DFT results

According to vdW-DF-cx, a Mn-on-Ni substitution (site 2 of 2) in PtNi₂CuAl₄ in Pmmm (1 of 8 replaced) has a density of states within about 0.4 eV of the Fermi level of 0.353 states/eV per atom.

At the HSE06@PBE level, an ultrathin sheet of Sb₄SSeTe₄ in Cm (1L) shows a calculated smallest direct gap of 1.201 eV.

At the DFT (PBEsol) level, Rh4Ni5 in I4/mmm shows a volume of 11.9 Å³ per atom.

At the N12 level, the (001) surface of Al2VO5 in Cmcm (9.6 Å film) shows an ionization energy of 5.22 eV.

At the hybrid DFT (HSE06) level, a (11-20)-oriented MgVN₂ surface in R-3m (slab thickness = 5.8 Å) shows a magnetic moment of 0.25 μB per atom.

According to DFT (r2SCAN), a Sb-on-Ta substitution in trirutile Ta₂VO₆ (1 of 8 replaced) (remark: not the ground state; doubtful) has a substitution energy of 5.55 eV.

According to r²SCAN+D3(BJ)-ATM, In substituting for Al in Ba2ZnAl in R3m (1 in 7) has a density of states within about 0.4 eV of the Fermi level of 0.972 states/eV per atom.

According to DFT (PBEsol), a (11-20)-oriented BaGeAs surface in P-6m2 (slab thickness = 9.2 Å) has a density of states within about 0.2 eV of the Fermi level of 0.363 states/eV per atom.